Within HSE06 hybrid DFT, the (010) surface of TaPt2Se3Te3 in Cm (7.7 Å film) is found to have a conduction band minimum below the vacuum level of 4.89 eV.
Within r²SCAN+rVV10, an isolated sheet of TeAsCl in P63mc (1 layer) (remark: doubtful) is found to have a conduction band minimum below the vacuum level of 5.32 eV.
Sb substituting for P (site 2 of 5) in a sheet of AsP5 (1 in 25) was studied in r2SCAN meta-GGA (remark: doubtful), where its conduction band minimum below the vacuum level equals 4.11 eV.
Within HSE06 hybrid DFT, the (010) facet of GaInS2Se in Cm (5.7 Å film) is found to have a conduction band minimum below the vacuum level of 3.87 eV.
Within r²SCAN+D3(BJ), an isolated sheet of Al2GaTe3 in C2/m (2 layers) is found to have a conduction band minimum below the vacuum level of 3.26 eV.
Within HSE06 hybrid DFT, the (010) facet of VCuRb2S4 in Fddd (6.6 Å film) is found to have a conduction band minimum below the vacuum level of 2.54 eV.
The (001) facet of ordered Cs0.2Rb0.8I in Immm (13.0 Å film) was studied in HISS+SOC, where its conduction band minimum below the vacuum level equals 1.46 eV.
Within r2SCAN meta-GGA, In_Sn in a sheet of SnAt2 (1 in 12) is found to have a conduction band minimum below the vacuum level of 4.71 eV.
The (010) facet of Ni2CoVSi5 in Imm2 (3.8 Å film) was studied in r2SCAN meta-GGA, where its conduction band minimum below the vacuum level equals 4.46 eV.
An isolated sheet of InAuTe2 in Pccm (4 layers) was studied in DFT-LDA, where its conduction band minimum below the vacuum level equals 4.20 eV.
An isolated sheet of TiZrHf3Se10 in Cm (2 layers) was studied in r²SCAN+D3(BJ), where its conduction band minimum below the vacuum level equals 5.35 eV.
The (001) facet of MoCs2O2S2 in C2/c (4.4 Å film) was studied in DFT (PBEsol), where its conduction band minimum below the vacuum level equals 2.74 eV.